## α-yttrium trialuminide, (0001) plane strained biaxially by -3.6%
RPBE results
lowest zone-center optical phonon frequency (negative if imaginary): 133.0 cm^-1

## anatase (titanium(IV) oxide)
GFN1-xTB (tight binding) results
lowest zone-center optical phonon frequency (negative if imaginary): -77.94 cm^-1

## CuAlOSe (R3m)
SevenNet-0 (machine-learned potential) results
remark: doubtful: it relaxed to a cell whose proportions differ from the given one's by over 8%
lowest zone-center optical phonon frequency (negative if imaginary): 53.67 cm^-1

## HfVN2 (P4/mmm)
DFT-PBEsol results
lowest zone-center optical phonon frequency (negative if imaginary): 143.9 cm^-1

## ZrS2 (zirconium disulphide), 2D form, uniaxial strain of +4.8% in the sheet plane, transverse to the shortest primitive vector
DFT-r2SCAN results
lowest zone-center optical phonon frequency (negative if imaginary): 133.2 cm^-1

## Pb2TiSnO6 (P4mm)
DFT-PBEsol results
lowest zone-center optical phonon frequency (negative if imaginary): -90.98 cm^-1
mean electronic dielectric constant ε_∞: 6.769
direction-averaged n(0): 2.602
double refraction (n_e − n_o): -0.074

## ordered Cd0.5Zn0.5O (P3m1), at 20 gigapascals
DFT-PBEsol results
lowest zone-center optical phonon frequency (negative if imaginary): -36.93 cm^-1

## ordered Si0.5Ge0.5 (P6_3mc)
DFT-PBEsol results
lowest zone-center optical phonon frequency (negative if imaginary): 50.89 cm^-1

## YOCl (yttrium oxide chloride) (P4/nmm)
DFT-PBEsol results
lowest zone-center optical phonon frequency (negative if imaginary): 98.74 cm^-1
mean electronic dielectric constant ε_∞: 4.421
direction-averaged n(0): 2.103
double refraction (n_e − n_o): -0.063

## LuNiFeO4 (R3m)
PET-OMat-S (machine-learned potential) results
lowest zone-center optical phonon frequency (negative if imaginary): 86.09 cm^-1

## Sn3S5Se (P3m1)
PBE+D3(BJ) results
lowest zone-center optical phonon frequency (negative if imaginary): 24.09 cm^-1

## K4SrSe2I2 (P4/mmm)
PET-OMat-S (machine-learned potential) results
lowest zone-center optical phonon frequency (negative if imaginary): -60.15 cm^-1

## Ni4CuAl5 (P-6m2)
MACE-MPA-0 (machine-learned potential) results
lowest zone-center optical phonon frequency (negative if imaginary): 61.17 cm^-1

## YbMnO2 (R-3m)
PET-OMat-S (machine-learned potential) results
remark: not the ground state
lowest zone-center optical phonon frequency (negative if imaginary): 117.3 cm^-1

## TiFeCoNi (Pmm2)
MACE-MPA-0 (machine-learned potential) results
lowest zone-center optical phonon frequency (negative if imaginary): 140.6 cm^-1

## Ba2AgSb (Fm-3m), +1.12% shear, axes [110] and [001]
DFT-PBE results
lowest zone-center optical phonon frequency (negative if imaginary): 54.02 cm^-1

## PbSe (lead monoselenide), 2D form
DFT-PBEsol results
lowest zone-center optical phonon frequency (negative if imaginary): 140.0 cm^-1

## cubic perovskite lead(II) titanate
DFT-PBE results
lowest zone-center optical phonon frequency (negative if imaginary): -187.9 cm^-1

## WC-type niobium(III) nitride, (0001)-plane biaxial strain: +2%, cell clamped out of plane
optB88-vdW results
lowest zone-center optical phonon frequency (negative if imaginary): 475.5 cm^-1

## InLiO (P4/mmm), -1.5% biaxial strain in the (001) plane
SevenNet-l3i5 (machine-learned potential) results
lowest zone-center optical phonon frequency (negative if imaginary): 126.2 cm^-1

## 2H-CuInO2 (P63/mmc), +3.6% biaxial strain in the (0001) plane, other dimensions held
DFT-PBE results
lowest zone-center optical phonon frequency (negative if imaginary): 42.03 cm^-1

## HfGeO4 (P-4m2), on the lattice of HfSnO4
SevenNet-l3i5 (machine-learned potential) results
lowest zone-center optical phonon frequency (negative if imaginary): -70.52 cm^-1

## ZnTiIr2 (Fm-3m)
DFT-PBE results
lowest zone-center optical phonon frequency (negative if imaginary): 160.5 cm^-1

## cubic perovskite RbMgF3 (Pm-3m)
DFT-r2SCAN results
lowest zone-center optical phonon frequency (negative if imaginary): 154.9 cm^-1
mean electronic dielectric constant ε_∞: 2.145
direction-averaged n(0): 1.465
double refraction (n_e − n_o): 0.000